According to r2SCAN+rVV10, the reaction F* + aniline → NHPh* + HF on a-HfO2 (F coverage: 6.7 nm⁻²) (1.19 nm² supercell) (remark: not checked against measurements; one patch of a glass that a learned potential made; the slab has a lower form) has an energy change of reaction from isolated reactants to adsorbed products of -0.20 eV, a ΔE_rxn (separated reactants → separated products) of 0.96 eV and a desorption energy E_des of the gas-phase product of 1.17 eV.